1. MgNb2O6 (space group P3): DFT-r2SCAN shear modulus G 70 GPa, elastic modulus 179 GPa